NaYI4 (P2/m) by DFT (r2SCAN) => theoretical band gap E$_{g}$ 2.78 eV
lithium scandate (I4$_{1}$/amd) by GW (G₀W₀@r²SCAN) => theoretical band gap E$_{g}$ 6.78 eV